At the r²SCAN level, $\mathrm{Na_{i}}$ in scandium oxide (space group R$\bar{3}$c, no. 167) shows a relaxation volume of one Na interstitial of 10.7 Å^3 and a change in total magnetic moment of the cell on adding one Na atom of 0.99 μ_B.

According to r2SCAN+rVV10, $\mathrm{Na_{i}}$ in Zn$_{2}$HgMgSe$_{4}$ (space group I$\bar{4}$2m, no. 121) has a relaxation volume of one Na interstitial of 21.0 Å^3 and a change in total magnetic moment of the cell on adding one Na atom of 0.00 μ_B.